ωB97X-D3(BJ) gives gaseous GaClI⁺ (singlet, cation of: chloroiodogallium) a harmonic wavenumber (mode 1 of 4 in ascending order) of 94 cm-1, a harmonic wavenumber (mode 2 of 4 in ascending order) of 94 cm-1, a harmonic wavenumber (mode 3 of 4 in ascending order) of 271 cm-1 and a harmonic wavenumber (mode 4 of 4 in ascending order) of 556 cm-1. ωB97M-V//ωB97X-D3(BJ) gives the gas-phase dissociative ionization e⁻ + BH(NMe3) → B(NMe3)⁺ + H + 2 e⁻ (remark: not checked against measurements; a ground state's spin is unsure) a thermochemical threshold energy at 0 K of 8.74 eV. DFT-HSE06 gives a Nᵢ center in β-Si₃N₄ (charge 0, spin 1/2, about Cs symmetry, nucleus: N with 3 Si at 1.71 to 1.74 Å, 2.73 Å from the atom with the most spin, mean of 2 alike) a principal ¹⁴N hyperfine value (smallest in size) of 4.41 MHz, a principal ¹⁴N hyperfine value (middle in size) of 4.48 MHz, a principal ¹⁴N hyperfine value (largest in size) of 6.72 MHz and a core-polarization part of the isotropic ¹⁴N hyperfine coupling of -0.48 MHz. ωB97M-V/SMD//B3LYP-D4 gives the aqueous oxidation of the Si-Si bond of SiH2(OH)-SiH2BH3⁻ (a cluster model of boron-doped silicon) by peracetic acid (3 extra explicit H2O, [etchant] = 1 M, multistep oxidation pathway) (remark: this method missed its lab check) a gas-phase electronic part of the Gibbs energy barrier at 25 °C of -10.7 kJ/mol, a continuum solvation part of the Gibbs energy barrier at 25 °C of 39.4 kJ/mol, a zero-point part of the Gibbs energy barrier at 25 °C of 8.2 kJ/mol, a thermal enthalpy part of the Gibbs energy barrier at 25 °C of -5.2 kJ/mol and an entropic (-TΔS) part of the Gibbs energy barrier at 25 °C of 64.8 kJ/mol.